Computed values

Crystal & Symmetry & System & observed & Theory & Remark & Result \\
\hline
Ba2InPO6 & No. 225 & - & - & PBEsol & - & lowest zone-centre optic mode frequency (negative when imaginary) 139.0 cm^-1 \\
ordered Sc0.5Al0.5N & No. 141 & (110) in-plane biaxial strain of -1.5% & - & HSE06 & - & cell length a 4.348 angstrom; unit-cell edge length c 8.224 angstrom; density 4.271 g/cm^3; mean distance to the closest neighbouring atom 2.004 angstrom; min. Sc–1NN distance 2.160 angstrom; longest Sc bond length in the first coordination shell 2.176 angstrom \\
NaGaGeO4 & I-4 & - & - & DD-r2SCANH & - & calculated E_gap 7.23 eV \\
TiGe2C3 & No. 186 & - & - & PBEsol & - & stiffness matrix element C13 81.97 GPa; stiffness matrix element C33 358.8 GPa; stiffness matrix element C44 51.08 GPa; VRH Poisson's ratio 0.286; polycrystalline longitudinal sound velocity 7.523 km/s; polycrystalline shear wave velocity 4.121 km/s \\
TiSnS4 & No. 156 & - & - & rVV10 & - & atomic volume 21.9 Å³ per atom \\
ordered KLiSe0.5Te0.5 & No. 99 & - & - & HSEsol+SOC & - & calculated E_gap 3.02 eV \\
CdHg2Zn2Te5 & R3m & - & - & HISS+SOC & - & calculated E_gap 0.93 eV \\
ordered LiGaSe0.5Te1.5 & No. 5 & - & - & PBEsol & - & lowest zone-centre optic mode frequency (negative when imaginary) 47.72 cm^-1; mean electronic dielectric constant ε_∞ 7.324; directionally averaged long-wavelength refractive index 2.706 \\
Ba2SmZrO6 & No. 12 & - & - & MACE-MPA-0 (machine-learned potential) & - & lowest zone-centre optic mode frequency (negative when imaginary) 48.91 cm^-1 \\
Li2TlGaS4 & No. 82 & - & - & LDA & - & m_e* 0.31 m0 \\
Sb4AlNAs4 & No. 82 & - & - & PBEsol & - & incompressibility 46 GPa \\
L12 YPd3 & Pm-3m & - & a = 4.076 Å (ordered Cu3Au type) & PBEsol & - & density 10.14 g/cm^3; mean distance to the closest neighbouring atom 2.870 angstrom; cell length a 4.058 angstrom; average nearest-neighbor distance at the 12-coordinate Pd site 2.870 angstrom \\
Mg2ZnSe2Te & No. 119 & - & - & r2SCAN+SOC & - & hole conductivity effective mass (directional harmonic mean) 0.430 m0 \\
Zn2GeTe4 & No. 121 & [100] axis strained uniaxially by +1.5% & - & MACE-MPA-0+D3(BJ) (machine-learned potential) & without LO-TO splitting & highest optical phonon frequency at Γ 214 cm^-1 \\
LaNiRuGe2 & No. 119 & - & - & HSE06 & - & lowest zone-centre optic mode frequency (negative when imaginary) 125.0 cm^-1 \\
ordered MoAs0.5P0.5 & No. 31 & - & - & PET-MAD-S 1.6 (machine-learned potential) & - & G_VRH 101.8 GPa; Young's modulus (Voigt–Reuss–Hill average) 255.1 GPa; VRH Poisson's ratio 0.253; polycrystalline longitudinal sound velocity 6.197 km/s; polycrystalline shear wave velocity 3.565 km/s; θ_D from elastic constants 473.4 K \\
Sn2CGe & No. 122 & - & - & PBEsol & - & heat of formation 0.51 eV atom⁻¹ \\
PbVO2H & No. 123 & using the BaVO2H cell parameters & - & HSE06 & without LO-TO splitting & highest optical phonon frequency at Γ 984 cm^-1 \\
Zr4ZnSn & No. 97 & - & - & PET-OMat-S (machine-learned potential) & - & heat of formation -0.30 eV atom⁻¹ \\
Sn2GeSi5 & Pmm2 & - & - & LAK & - & m_e* 0.30 m0 \\
Sr2As2O2S3 & No. 12 & - & - & PBEsol+D3(BJ) & - & hole conductivity effective mass (directional harmonic mean) 0.376 m0 \\
Na2CdGeSe4 & No. 82 & - & - & PBEsol & - & static dielectric constant 9.8 \\
PdMg5 & No. 189 & - & - & PBEsol & - & DOS within ~0.2 eV of E_F 0.372 states/eV per atom; free-carrier plasma energy averaged over all directions 6.683 eV; Drude plasma frequency for light polarized in the basal plane 6.658 eV; c-axis Drude plasma frequency 6.734 eV; orientation-averaged ρλ product 10.52 10⁻¹⁶ Ω m²; product of resistivity and electron mean free path in the ab plane 10.45 10⁻¹⁶ Ω m² \\
Cd2HgSeTe2 & No. 44 & - & - & Stillinger-Weber (force field) & without LO-TO splitting & highest optical phonon frequency at Γ 228 cm^-1 \\